When SrRu₂Ge₂ (Fddd, orthorhombic) is calculated with HSE06, the calculated band gap E_g is 0.00 eV.
When Na_Ta in TaPd (P4/nmm, tetragonal) (1 out of 16) is calculated with PBEsol, the electronic DOS in a window of about ±0.4 eV centered on the Fermi energy is 0.494 states/eV per atom.
We ran AM05 on Rh_Fe in L12 FePt₃ (Pm3̄m, cubic) (1 out of 8) (remark: not the ground state) and found that its electronic DOS in a window of about ±0.4 eV centered on the Fermi energy is 1.140 states/eV per atom, its electron spin polarization in an energy window around E_F is -31.09 %, its total spin magnetic moment of the cell is 29.05 μB and its largest atomic spin magnetic moment is 3.265 μB.
We ran optPBE-vdW on a (112̄0)-oriented surface of Cd₃Zn₂SSe₄ (R3m, rhombohedral) (8.3 Å slab) and found that its ionization energy is 5.92 eV.